Q: What does r2SCAN meta-GGA give for the (010) surface of Cu2GeTeS2 [Imm2]?
A: The r²SCAN adsorption energy E_ads of molecularly adsorbed H2 is -0.09 eV.

Task: estimate the r2SCAN meta-GGA result for the (001) surface of Sc4LiO5 [I4/m].
Answer: r²SCAN adsorption energy E_ads of molecularly adsorbed H2 -0.08 eV

Q: What does r2SCAN meta-GGA give for the (010) surface of ZnCu2GeTe3S [Cm]?
A: The r²SCAN adsorption energy E_ads of molecularly adsorbed H2 is -0.07 eV.

Task: estimate the r2SCAN meta-GGA result for the (01-12) surface of delafossite CuAlO2 [R-3m].
Answer: r²SCAN adsorption energy E_ads of molecularly adsorbed H2 -0.09 eV

Q: What does r2SCAN meta-GGA give for the (010) surface of In2ZnAg2S5 [Cm]?
A: The r²SCAN adsorption energy E_ads of molecularly adsorbed H2 is -0.08 eV.

Task: estimate the r2SCAN meta-GGA result for the (0001) surface of α-Al2O3 [R-3c].
Answer: r²SCAN adsorption energy E_ads of molecularly adsorbed H2 -0.18 eV

Task: estimate the r2SCAN meta-GGA result for the (011) surface of Mo5CaO8 [P2_1/c].
Answer: r²SCAN adsorption energy E_ads of molecularly adsorbed H2 -0.19 eV

Q: What does r2SCAN meta-GGA give for the (10-10) surface of Gd3CoAl3Si2 [P-62m]?
A: The r²SCAN adsorption energy E_ads of molecularly adsorbed H2 is -0.26 eV.

Q: What does r2SCAN meta-GGA give for the (01-11) surface of hexagonal gadolinium sesquioxide [P-3m1]?
A: The r²SCAN adsorption energy E_ads of molecularly adsorbed H2 is -0.09 eV.

Task: estimate the r2SCAN meta-GGA result for the (100) surface of Al4Mg8Sr [I4/mmm].
Answer: r²SCAN adsorption energy E_ads of molecularly adsorbed H2 -0.10 eV

Task: estimate the r2SCAN meta-GGA result for the (010) surface of Sn3Hg2Sr3 [Cmcm].
Answer: r²SCAN adsorption energy E_ads of molecularly adsorbed H2 -0.10 eV

Task: estimate the r2SCAN meta-GGA result for the (110) surface of ordered In0.5Al0.5N [I-42d].
Answer: r²SCAN adsorption energy E_ads of molecularly adsorbed H2 -0.14 eV